Computed values

compound & space group & system & method & mean outward NN displacement Δr around the defect [Å] & largest atomic shift in the host crystal [Å] \\
\hline
Ta2V3W & R-3m & neutral Ta-on-V antisite, 24-atom cell & r2SCAN & 0.049 & 0.051 \\
Ta2WCN2 & P3m1 & neutral N vacancy (next to 6 Ta), 24-atom cell & r2SCAN & 0.015 & 0.019 \\